Simulation summary

EuTiCr3As5 (space group P63mc) by r2SCAN meta-GGA => volume 19.5 Å³/atom
YThAu2InSn (space group P-4m2) by r2SCAN meta-GGA => volume 26.3 Å³/atom
cubic perovskite SrCrO3, nonmagnetic calculation by r2SCAN meta-GGA => calculated band gap 0.00 eV
NaCr2W2OF11 (space group C2), (110) surface by r2SCAN+U (remark: may be polar) => surface energy 0.91 J/m2